Computed values

1. Hf3Ru4Al (space group R-3m): PBEsol density of states within about 0.4 eV of the Fermi energy 0.412 states/eV per atom
2. Hf2Se3 (space group Cc), P_Se (site 3 of 6), 1 in 24: BEEF-vdW density of states within about 0.4 eV of the Fermi energy 0.452 states/eV per atom
3. MgCo6Zn6 (space group C2/m): r2SCAN density of states within about 0.4 eV of the Fermi energy 0.437 states/eV per atom, spin polarization P close to the Fermi level -25.10 %, largest local spin magnetic moment μ_spin 1.585 μB
4. La3Sb (space group Pm-3m), Si_Sb, 1 in 8: r2SCAN density of states within about 0.4 eV of the Fermi energy 1.123 states/eV per atom